Computed values

Calculations on trigonal BaSr$_2$ZrSn$_2$O$_9$ (space group P3m1) with G0W0+BSE yield a refractive index at 589 nm with excitons of 2.064.